When a V<sub>S</sub>[0] center in Hg<sub>2</sub>SO<sub>4</sub> [P2/c] (28-atom cell, from the pure elements) is calculated with MACE-MPA-0+D3(BJ) (machine-learned potential), the formation enthalpy is 7.8 eV.
When a neutral Hf vacancy (4-fold site) in ScHf2NbO8 [I-4] (24-atom cell, from the pure elements) is calculated with r2SCAN, the formation enthalpy is 16.9 eV.
We ran PBEsol on a Pt<sub>Co</sub>[0] center (next to 8 Co and 4 Pt) in RhCo<sub>5</sub>Pt<sub>2</sub> [I4/mmm] (32-atom cell, from the pure elements) and found that its formation enthalpy is -0.2 eV.
When a neutral Te vacancy (site 6 of 8) in Cd3Hg4ZnTe8 [Pm] (32-atom cell, from the pure elements) is calculated with PET-MAD-S 1.6 (machine-learned potential), the formation enthalpy is 2.0 eV.
When a N<sub>i</sub>[0] center in ScIn<sub>6</sub>GaN<sub>8</sub> [C2/m] (32-atom cell, from the pure elements) is calculated with BEEF-vdW (remark: doubtful: it includes the strain energy of another functional's geometry), the formation enthalpy is 2.9 eV.
When a H<sub>i</sub>[0] center in SrIn<sub>4</sub>Ga<sub>3</sub> [P4/mmm] (32-atom cell, from the pure elements) is calculated with HSE06 (remark: doubtful: it includes the strain energy of another functional's geometry), the formation enthalpy is 0.9 eV.
When a V<sub>Ti</sub>[0] center in Ti<sub>2</sub>WGe<sub>2</sub> [P4/mbm] (30-atom cell, from the pure elements) is calculated with rev-vdW-DF2 (remark: doubtful: it includes the strain energy of another functional's geometry), the formation enthalpy is 2.4 eV.
We ran rev-vdW-DF2 on a V<sub>Br</sub>[0] center (site 2 of 3) in ZrBr<sub>2</sub>Cl [Amm2] (32-atom cell, from the pure elements) and found that its formation enthalpy is 3.9 eV.
When a V<sub>Ti</sub>[0] center (site 2 of 2) in TiMoSeTe<sub>3</sub> [P3m1] (36-atom cell, from the pure elements) is calculated with HSE06 (remark: doubtful: it includes the strain energy of another functional's geometry), the formation enthalpy is 3.9 eV.
When a V<sub>N</sub>[0] center (site 2 of 3) in K<sub>2</sub>BaCuN<sub>6</sub>O<sub>12</sub> [Fmmm] (44-atom cell, from the pure elements) is calculated with MACE-MPA-0 (machine-learned potential), the formation enthalpy is 1.0 eV.
When a V<sub>Bi</sub>[0] center (site 1 of 2) in MnBi<sub>2</sub>GeS<sub>6</sub> [R3] (30-atom cell, from the pure elements) is calculated with PET-OMat-S (machine-learned potential) (remark: not the ground state), the formation enthalpy is 1.6 eV.
When a V<sub>Bi</sub>[0] center in YCu<sub>2</sub>Bi<sub>2</sub>Te<sub>2</sub>O<sub>4</sub> [I4/mmm] (33-atom cell, from the pure elements) is calculated with SOGGA (remark: doubtful: it includes the strain energy of another functional's geometry), the formation enthalpy is 4.8 eV.
We ran HSE06 on a Hf<sub>Au</sub>[0] center in HfPdAu<sub>2</sub> [Pmmn] (32-atom cell, from the pure elements) (remark: doubtful: it includes the strain energy of another functional's geometry) and found that its formation enthalpy is 0.9 eV.
When a neutral Rb vacancy in Rb2CaAgF6 [P4/mmm] (30-atom cell, from the pure elements) is calculated with PET-MAD-S 1.6 (machine-learned potential), the formation enthalpy is 5.2 eV.
We ran HSE06 on a Ti<sub>i</sub>[0] center in LaTi<sub>2</sub>Ir<sub>2</sub> [I4/mmm] (25-atom cell, from the pure elements) (remark: doubtful: it includes the strain energy of another functional's geometry) and found that its formation enthalpy is 1.9 eV.
When a Pd<sub>Mg</sub>[0] center in MgPtPdAg [Pmmm] (32-atom cell, from the pure elements) is calculated with HSE06 (remark: doubtful: it includes the strain energy of another functional's geometry), the formation enthalpy is 2.1 eV.